Calculated properties

## kesterite Cu2CdGeSe4 in I-4
B3PW91 results
computed band gap: 1.3 eV
experimental value: Cu2CdGeSe4 (α, stannite type, I-42m): band gap 1.29 eV

## FrHgLiSe2 in I-4m2, no. 119
HSE06 hybrid DFT results
lattice constant a: 4.435 Å
lattice constant c: 15.07 Å
density: 6.592 g/cm³
mean distance to the nearest neighbour: 2.925 Å

## Cu3Ga2Pt2 in R3m, no. 160
r2SCAN-L results
density of states within about 0.2 eV of the Fermi level: 0.396 states/eV per atom

## RuAsSe in P21, +1% biaxial strain in the (001) plane
r2SCAN-L results
volume: 18 Å³ per atom

## Hf2Se4SnTe2 in C2/m, no. 12
rev-vdW-DF2 results
density of states within about 0.2 eV of the Fermi level: 0.299 states/eV per atom

## Ga3Al5PAs7 in R3m, at 3 GPa
HSE06 hybrid DFT results
computed band gap: 1.9 eV

## Ge2Mn2U in I4/mmm, no. 139, +1.2% biaxial strain in the (001) plane
DFT (PBEsol) results
strain normal to the (001) plane: -1.187 %

## As2NNi2Sr2 in C2/m, no. 12, +2% uniaxial strain along [001]
PBEsol+DMFT results
largest lasting moment of a d shell in the paramagnet: 0.113 μB
largest instantaneous moment of a d shell: 1.083 μB
mass enhancement of the quasiparticles: 1.247

## GaIn4Sb5 in R-3m, no. 166
DFT-LDA results
density of states within about 0.2 eV of the Fermi level: 0.600 states/eV per atom

## Ag2Al2GeTa in I4/mmm, no. 139
HSE06 hybrid DFT results
remark: without LO-TO splitting
highest zone-center phonon: 272 cm⁻¹

## Bi4Cd2GeSn in Ama2, no. 40
r2SCAN meta-GGA results
volume: 37 Å³ per atom

## Br4Cl2LuY in C2, no. 5, -0.75% biaxial strain in the (001) plane
PET-MAD-S 1.6+D3(BJ) (machine-learned potential) results
energy relative to the unstrained cell: 0.456 meV/atom
mean in-plane stress, positive in tension: -0.299 GPa

## Ca2Ag in I4/mmm
r2SCAN meta-GGA results
formation energy: -0.2 eV per atom

## RuNiF6 in R-3
AM05 results
remark: doubtful: it includes the strain energy of another functional's geometry
formation energy: -1.7 eV per atom

## HfRuGe in P-6m2
HSE06 hybrid DFT results
density of states within about 0.2 eV of the Fermi level: 0.445 states/eV per atom
mean Fermi velocity: 5.848 10⁵ m/s
shear modulus (Hill average): 54.34 GPa
Young's modulus (Hill average): 149.0 GPa
elastic constant C11: 311.4 GPa
elastic constant C12: 251.0 GPa

## Cl6CrCu2 in R3, no. 146, on the lattice of Cu2MoCl6
r2SCAN+D3(BJ) results
mean distance to the nearest neighbour: 2.222 Å
mean distance from the Cr site to its 6 nearest neighbours: 2.359 Å

## Ga4In3P3Sb4 in R3m, no. 160, +2.25% uniaxial strain along [0001]
PET-MAD-S 1.6 (machine-learned potential) results
volume: 28 Å³ per atom

## CaO6Pb2Ti in F-43m, no. 216
HSE06 hybrid DFT results
computed smallest direct gap: 3.557 eV
median energy of the optical transitions: 7.490 eV

## Al3As6Ga4Sb in R3m, no. 160, +1.5% shear strain between [11-20] and [0001]
MACE-MPA-0 (machine-learned potential) results
energy relative to the unstrained cell: 0.456 meV/atom
shear stress: 0.400 GPa

## EuNO2Re in I4/mcm, no. 140
PBE+U results
magnetic moment: 1.4 μB per atom

## K2NaP in P63/mmc
r2SCAN meta-GGA results
bulk modulus: 20 GPa

## La2ZrN2Se2 in I4/mmm
HSE06 hybrid DFT results
volume: 20 Å³ per atom

## BIr6Ti2 in Fm-3m, no. 225
HSE06 hybrid DFT results
remark: doubtful: it includes the strain energy of another functional's geometry
formation energy: -0.9 eV per atom

## Cd2PbTe3 in P3m1, no. 156
PET-OMAD-S (machine-learned potential) results
formation energy: -0.3 eV per atom